| Formula | Case | Theory | Remark | O 1s XPS binding energy shift (initial-state approximation) referenced to the mean of all O sites in the defect-free film [eV] | Initial-state O 1s core-level binding energy shift relative to the same atom in the defect-free structure [eV] |
|---|---|---|---|---|---|
| amorphous InGaZnO4 | O atom (bonded to 2 In and 2 Zn; 2.90 Å from the defect) at an O vacancy holding one H (charge +1; as H on metal; the missing O was bonded to 2 In, 1 Ga and 1 Zn; nearest metals Ga at 2.0 Å, In at 2.3 Å, Zn at 2.3 Å, In at 2.4 Å and Zn at 3.3 Å) | r²SCAN | not checked against measurements; a learned potential made the glass; without the cell's charged background, about 0.2 eV higher per unit of positive charge; with the core hole its sign may differ | 0.67 | 0.47 |